Simulation summary

- ordered ZnSn0.5Ge0.5N2(120) slab (Pmn21), ZnN termination above Sn, N and ZnN, from the bulk band edges: r²SCAN ionization potential 5.2 eV
- huebnerite manganese tungsten oxide(010) slab, 2 O termination above Mn, from the bulk band edges: HSE ionization potential 6.5 eV